DFT results

PBEsol predicts that Ir (fcc) sigma-3 (112)[1-10] symmetric tilt grain boundary containing N (one segregated atom for every 0.72 nm² of boundary) (remark: only its sign in r2SCAN was checked against measurements) has a Rice-Wang change in work of separation per solute atom, solute left in its as-cleaved position (negative if embrittling) of -2.01 eV.

r2SCAN gives Co_Mo at the (112)[1-10] symmetric tilt grain boundary in C11b MoSi2 (one segregated atom for every 0.82 nm² of boundary) (remark: not checked against measurements) a solute-induced change in the work of separation per solute atom in the Rice-Wang model, lowest-energy site on either fracture surface (negative = embrittling) of -1.43 eV, a change in work of separation per unit area (solute at its most stable site on either fracture surface) of -0.28 J/m^2 and a surface segregation energy from a substitutional site in bulk MoSi2, solute at its most stable site on either fracture surface (negative if bound) of -2.00 eV.

RPBE predicts that Cl solute at the Σ9 (111)/(-1-15)[1-10] asymmetric tilt GB in fcc Cu (one segregated atom for every 1.00 nm² of boundary) (remark: only its sign in r2SCAN was checked against measurements) has a solute-induced change in the work of separation per solute atom in the Rice-Wang model, lowest-energy site on either fracture surface (negative = embrittling) of -3.13 eV.

RPBE gives Cl-for-Rh substitution at the Σ5 (310)[001] symmetric tilt grain boundary in RhAl of CsCl type (one segregated atom for every 0.84 nm² of boundary) (remark: not checked against measurements) a Rice-Wang change in work of separation per solute atom, solute left in its as-cleaved position (negative if embrittling) of -3.94 eV.

RPBE gives interstitial C at the metastable form of the coincidence interface of NiAl(110) with N-terminated wurtzite AlN(000-1) (interfacial solute density of one atom per 0.93 nm², 8:11 surface cells in coincidence at 12.4°, AlN side strained by 3.7% and -2.7%) (remark: the same calculation in r2SCAN missed its lab check; an idealized interface, with no sites tried inside the AlN; the clean interface may be only metastable; the conductor would break within itself first; the fracture surfaces are metastable; includes a transfer of charge that parted faces wouldn't have) a Rice-Wang change in cleavage work per impurity atom (negative when embrittling), impurity left on the AlN side of the cleaved interface of -2.82 eV.

RPBE gives Pd at the Σ3 (112)[1-10] symmetric tilt grain boundary in bcc Mo (one solute atom per 0.73 nm²) (remark: only its sign in r2SCAN was checked against measurements) a solute-induced change in the work of separation per solute atom in the Rice-Wang model, lowest-energy site on either fracture surface (negative = embrittling) of -1.21 eV.

RPBE predicts that As_Si at the (103)[010] symmetric tilt grain boundary in C11b WSi2 (one segregated atom for every 1.00 nm² of boundary) (remark: not checked against measurements) has a Rice-Wang change in work of separation per solute atom, solute left in its as-cleaved position (negative if embrittling) of -1.05 eV.

PBEsol predicts that interstitial oxygen at the Σ = 5 (210)[001] symmetrical tilt grain boundary in Al3Sc (L12 structure) (one segregated atom for every 1.12 nm² of boundary) (remark: not checked against measurements) has a Rice-Wang change in work of separation per solute atom, solute left in its as-cleaved position (negative if embrittling) of 0.23 eV.